Computed values

At the r2SCAN with a full core hole level, an O atom (neighbours Ga at 1.86 Å (which has 5 O), Ga at 1.90 Å (5 O), Ga at 1.91 Å (4 O)) in amorphous Ga2O3 (defect-free, quenched sample 1, 1 eV broadening, energy scale calibrated to ZnO's measured peak) (remark: such values missed their lab check; a learned potential made the glass) shows a leading-edge position of the O K-edge XAS at σ_abs = 0.25 Mb of 532.91 eV, a centre of gravity of the oxygen K-edge X-ray absorption spectrum over 528–548 eV of 539.23 eV, a 1st peak energy in O K-XANES (of 3 peaks) of 534.4 eV, an E_peak (O K-edge XAS, 2nd of 3 peaks) of 538.1 eV and a photon energy at the 3rd of 3 O K-edge absorption maxima of 542.7 eV. According to r2SCAN with a full core hole, an O atom (neighbours Ga at 1.88 Å (which has 4 O), Ga at 2.03 Å (5 O), In at 2.22 Å (5 O), In at 2.27 Å (5 O)) in amorphous InGaZnO4 with a low mass density of 4.75 g cm⁻³ (defect-free, quenched sample 3, 1 eV broadening, energy scale calibrated to ZnO's measured peak) (remark: such values missed their lab check; a learned potential made the glass) has a leading-edge position of the O K-edge XAS at σ_abs = 0.25 Mb of 532.09 eV, a centre of gravity of the oxygen K-edge X-ray absorption spectrum over 528–548 eV of 538.84 eV, a 1st peak energy in O K-XANES (of 5 peaks) of 534.1 eV, an E_peak (O K-edge XAS, 2nd of 5 peaks) of 535.8 eV, a photon energy at the 3rd of 5 O K-edge absorption maxima of 538.7 eV and a location of the 4th of 5 maxima in the O K-edge absorption cross-section of 540.5 eV. According to r2SCAN with half a core hole, an O atom (neighbours Ga at 1.92 Å (which has 5 O), In at 2.05 Å (5 O), In at 2.12 Å (6 O)) in amorphous oxide with a metal composition of In:Ga:Zn = 2:2:1 (defect-free, quenched sample 4, 1 eV broadening, energy scale calibrated to ZnO's measured peak) (remark: such values missed their lab check; a learned potential made the glass) has a leading-edge position of the O K-edge XAS at σ_abs = 0.25 Mb of 531.41 eV, a centre of gravity of the oxygen K-edge X-ray absorption spectrum over 528–548 eV of 538.85 eV, a 1st peak energy in O K-XANES (of 4 peaks) of 534.2 eV, an E_peak (O K-edge XAS, 2nd of 4 peaks) of 539.7 eV, a photon energy at the 3rd of 4 O K-edge absorption maxima of 541.5 eV and a location of the 4th of 4 maxima in the O K-edge absorption cross-section of 545.6 eV. According to r2SCAN with half a core hole, an O atom (neighbours Zn at 1.97 Å (which has 4 O), Zn at 2.06 Å (4 O), In at 2.13 Å (6 O), In at 2.14 Å (6 O)) in amorphous oxide with a metal composition of In:Ga:Zn = 4:1:1 (defect-free, quenched sample 3, 1 eV broadening, energy scale calibrated to ZnO's measured peak) (remark: such values missed their lab check; a learned potential made the glass) has a leading-edge position of the O K-edge XAS at σ_abs = 0.25 Mb of 531.60 eV, a centre of gravity of the oxygen K-edge X-ray absorption spectrum over 528–548 eV of 538.84 eV, a 1st peak energy in O K-XANES (of 4 peaks) of 534.4 eV, an E_peak (O K-edge XAS, 2nd of 4 peaks) of 536.9 eV, a photon energy at the 3rd of 4 O K-edge absorption maxima of 539.0 eV and a location of the 4th of 4 maxima in the O K-edge absorption cross-section of 545.7 eV. At the r2SCAN with a full core hole level, an O atom (of a hydroxyl; neighbours Zn at 2.04 Å (which has 4 O), Zn at 2.05 Å (4 O), In at 2.24 Å (6 O); H at 0.970 Å; 0.97 Å from the defect) at interstitial H (charge +1; as a hydroxyl; nearest metals Zn at 2.5 Å, Zn at 2.5 Å, In at 2.8 Å, In at 2.9 Å and In at 3.1 Å) in amorphous indium-zinc oxide (1:1 In:Zn) (1 eV broadening, energy scale calibrated to ZnO's measured peak) (remark: such values missed their lab check; a learned potential made the glass) shows a leading-edge position of the O K-edge XAS at σ_abs = 0.25 Mb of 533.60 eV, a centre of gravity of the oxygen K-edge X-ray absorption spectrum over 528–548 eV of 539.38 eV, a 1st peak energy in O K-XANES (of 3 peaks) of 536.1 eV, an E_peak (O K-edge XAS, 2nd of 3 peaks) of 538.2 eV and a photon energy at the 3rd of 3 O K-edge absorption maxima of 545.0 eV. According to r2SCAN with half a core hole, an O atom (neighbours Zn at 1.97 Å (which has 4 O), Zn at 1.99 Å (4 O), Zn at 1.99 Å (4 O), In at 2.16 Å (5 O)) in amorphous indium-zinc oxide (1:3 In:Zn) (defect-free, quenched sample 1, 1 eV broadening, energy scale calibrated to ZnO's measured peak) (remark: such values missed their lab check; a learned potential made the glass) has a leading-edge position of the O K-edge XAS at σ_abs = 0.25 Mb of 531.88 eV, a centre of gravity of the oxygen K-edge X-ray absorption spectrum over 528–548 eV of 538.73 eV, a 1st peak energy in O K-XANES (of 5 peaks) of 533.2 eV, an E_peak (O K-edge XAS, 2nd of 5 peaks) of 535.5 eV, a photon energy at the 3rd of 5 O K-edge absorption maxima of 537.8 eV and a location of the 4th of 5 maxima in the O K-edge absorption cross-section of 542.8 eV. At the r2SCAN with half a core hole level, an O atom (neighbours In at 2.07 Å (which has 5 O), In at 2.08 Å (6 O), In at 2.10 Å (5 O); 2.94 Å from the defect) at an O vacancy (charge +2; the missing O was bonded to 3 In; nearest metals In at 2.4 Å, In at 2.6 Å, In at 2.8 Å, In at 3.8 Å and In at 3.9 Å) in amorphous In2O3 (1 eV broadening, energy scale calibrated to ZnO's measured peak) (remark: such values missed their lab check; a learned potential made the glass) shows a leading-edge position of the O K-edge XAS at σ_abs = 0.25 Mb of 530.78 eV, a centre of gravity of the oxygen K-edge X-ray absorption spectrum over 528–548 eV of 538.35 eV, a 1st peak energy in O K-XANES (of 4 peaks) of 533.0 eV, an E_peak (O K-edge XAS, 2nd of 4 peaks) of 535.7 eV, a photon energy at the 3rd of 4 O K-edge absorption maxima of 539.5 eV and a location of the 4th of 4 maxima in the O K-edge absorption cross-section of 541.9 eV. According to r2SCAN with a full core hole, an O atom (neighbours Zn at 1.87 Å (which has 4 O), Zn at 1.99 Å (4 O), In at 2.03 Å (4 O)) in amorphous oxide with a metal composition of In:Ga:Zn = 4:2:3 (defect-free, quenched sample 3, 1 eV broadening, energy scale calibrated to ZnO's measured peak) (remark: such values missed their lab check; a learned potential made the glass) has a leading-edge position of the O K-edge XAS at σ_abs = 0.25 Mb of 530.93 eV, a centre of gravity of the oxygen K-edge X-ray absorption spectrum over 528–548 eV of 538.54 eV, a 1st peak energy in O K-XANES (of 3 peaks) of 534.4 eV, an E_peak (O K-edge XAS, 2nd of 3 peaks) of 538.3 eV and a photon energy at the 3rd of 3 O K-edge absorption maxima of 546.0 eV. At the r2SCAN with half a core hole level, an O atom (neighbours In at 2.07 Å (which has 6 O), In at 2.09 Å (6 O), In at 2.11 Å (6 O)) in amorphous oxide with a metal composition of In:Ga:Zn = 2:1:1 (defect-free, quenched sample 3, 1 eV broadening, energy scale calibrated to ZnO's measured peak) (remark: such values missed their lab check; a learned potential made the glass) shows a leading-edge position of the O K-edge XAS at σ_abs = 0.25 Mb of 531.10 eV, a centre of gravity of the oxygen K-edge X-ray absorption spectrum over 528–548 eV of 538.32 eV, a 1st peak energy in O K-XANES (of 2 peaks) of 533.2 eV and an E_peak (O K-edge XAS, 2nd of 2 peaks) of 540.1 eV. According to r2SCAN with half a core hole, an O atom (neighbours In at 2.06 Å (which has 7 O), In at 2.09 Å (6 O), In at 2.15 Å (5 O)) in amorphous oxide with a metal composition of In:Ga:Zn = 3:1:1 (defect-free, quenched sample 1, 1 eV broadening, energy scale calibrated to ZnO's measured peak) (remark: such values missed their lab check; a learned potential made the glass) has a leading-edge position of the O K-edge XAS at σ_abs = 0.25 Mb of 530.83 eV, a centre of gravity of the oxygen K-edge X-ray absorption spectrum over 528–548 eV of 538.39 eV, a 1st peak energy in O K-XANES (of 4 peaks) of 533.0 eV, an E_peak (O K-edge XAS, 2nd of 4 peaks) of 537.8 eV, a photon energy at the 3rd of 4 O K-edge absorption maxima of 540.7 eV and a location of the 4th of 4 maxima in the O K-edge absorption cross-section of 547.1 eV. At the r2SCAN with half a core hole level, an O atom (neighbours Ga at 1.91 Å (which has 5 O), Zn at 2.08 Å (4 O), Zn at 2.09 Å (4 O), In at 2.21 Å (6 O); 2.25 Å from the defect) at an O vacancy (charge +2; the missing O was bonded to 1 In, 1 Ga and 2 Zn; nearest metals Zn at 1.7 Å, In at 2.3 Å, Ga at 2.5 Å, Zn at 3.1 Å and Zn at 3.3 Å) in amorphous oxide with a metal composition of In:Ga:Zn = 1:1:2 (1 eV broadening, energy scale calibrated to ZnO's measured peak) (remark: such values missed their lab check; a learned potential made the glass; includes a lasting rearrangement of the glass) shows a leading-edge position of the O K-edge XAS at σ_abs = 0.25 Mb of 531.96 eV, a centre of gravity of the oxygen K-edge X-ray absorption spectrum over 528–548 eV of 538.75 eV, a 1st peak energy in O K-XANES (of 3 peaks) of 533.5 eV, an E_peak (O K-edge XAS, 2nd of 3 peaks) of 536.6 eV and a photon energy at the 3rd of 3 O K-edge absorption maxima of 547.5 eV. At the LAK with a full core hole on r2SCAN geometries level, an O atom (neighbours Zn at 2.01 Å (which has 4 O), Zn at 2.04 Å (4 O), In at 2.09 Å (5 O), In at 2.12 Å (6 O)) in amorphous oxide with a metal composition of In:Ga:Zn = 5:1:6 (defect-free, quenched sample 4, 1 eV broadening, energy scale calibrated to ZnO's measured peak) (remark: such values missed their lab check; a learned potential made the glass) shows a leading-edge position of the O K-edge XAS at σ_abs = 0.25 Mb of 531.75 eV, a centre of gravity of the oxygen K-edge X-ray absorption spectrum over 528–548 eV of 538.78 eV, a 1st peak energy in O K-XANES (of 3 peaks) of 534.1 eV, an E_peak (O K-edge XAS, 2nd of 3 peaks) of 539.6 eV and a photon energy at the 3rd of 3 O K-edge absorption maxima of 545.6 eV. According to LAK with a full core hole on r2SCAN geometries, an O atom (neighbours Ga at 1.86 Å (which has 4 O), In at 2.05 Å (5 O), In at 2.28 Å (6 O), In at 2.57 Å (6 O); 2.08 Å from the defect) at an O vacancy (charge +2; the missing O was bonded to 2 In and 1 Ga; nearest metals In at 2.0 Å, In at 2.2 Å, Ga at 2.3 Å, In at 3.6 Å and Zn at 3.8 Å) in amorphous oxide with a metal composition of In:Ga:Zn = 10:1:1 (1 eV broadening, energy scale calibrated to ZnO's measured peak) (remark: such values missed their lab check; a learned potential made the glass; includes a lasting rearrangement of the glass) has a leading-edge position of the O K-edge XAS at σ_abs = 0.25 Mb of 531.15 eV, a centre of gravity of the oxygen K-edge X-ray absorption spectrum over 528–548 eV of 538.49 eV, a 1st peak energy in O K-XANES (of 3 peaks) of 534.6 eV, an E_peak (O K-edge XAS, 2nd of 3 peaks) of 538.9 eV and a photon energy at the 3rd of 3 O K-edge absorption maxima of 545.2 eV. At the r2SCAN with a full core hole level, an O atom (neighbours Ga at 1.87 Å (which has 4 O), Zn at 1.92 Å (3 O), Zn at 1.95 Å (4 O), Zn at 2.14 Å (4 O)) in amorphous oxide with a metal composition of In:Ga:Zn = 1:3:6 (defect-free, quenched sample 2, 1 eV broadening, energy scale calibrated to ZnO's measured peak) (remark: such values missed their lab check; a learned potential made the glass) shows a leading-edge position of the O K-edge XAS at σ_abs = 0.25 Mb of 532.82 eV, a centre of gravity of the oxygen K-edge X-ray absorption spectrum over 528–548 eV of 539.05 eV, a 1st peak energy in O K-XANES (of 3 peaks) of 534.8 eV, an E_peak (O K-edge XAS, 2nd of 3 peaks) of 540.3 eV and a photon energy at the 3rd of 3 O K-edge absorption maxima of 546.2 eV. According to r2SCAN with a full core hole, an O atom (neighbours Ga at 1.83 Å (which has 4 O), Ga at 1.87 Å (5 O), Ga at 1.96 Å (5 O)) in amorphous oxide with a metal composition of In:Ga:Zn = 1:3:2 (defect-free, quenched sample 1, 1 eV broadening, energy scale calibrated to ZnO's measured peak) (remark: such values missed their lab check; a learned potential made the glass) has a leading-edge position of the O K-edge XAS at σ_abs = 0.25 Mb of 532.77 eV, a centre of gravity of the oxygen K-edge X-ray absorption spectrum over 528–548 eV of 539.21 eV, a 1st peak energy in O K-XANES (of 2 peaks) of 534.8 eV and an E_peak (O K-edge XAS, 2nd of 2 peaks) of 539.7 eV. At the r2SCAN with half a core hole level, an O atom (neighbours Ga at 1.82 Å (which has 4 O), Ga at 1.90 Å (4 O), In at 2.25 Å (5 O), In at 2.56 Å (7 O); 2.57 Å from the defect) at an O vacancy (charge +2; the missing O was bonded to 2 In and 1 Ga; nearest metals Ga at 2.5 Å, In at 2.5 Å, In at 2.6 Å, Ga at 2.7 Å and In at 3.4 Å) in amorphous indium-gallium oxide (1:1 In:Ga) (1 eV broadening, energy scale calibrated to ZnO's measured peak) (remark: such values missed their lab check; a learned potential made the glass) shows a leading-edge position of the O K-edge XAS at σ_abs = 0.25 Mb of 532.46 eV, a centre of gravity of the oxygen K-edge X-ray absorption spectrum over 528–548 eV of 538.90 eV, a 1st peak energy in O K-XANES (of 4 peaks) of 534.5 eV, an E_peak (O K-edge XAS, 2nd of 4 peaks) of 537.1 eV, a photon energy at the 3rd of 4 O K-edge absorption maxima of 541.3 eV and a location of the 4th of 4 maxima in the O K-edge absorption cross-section of 544.2 eV.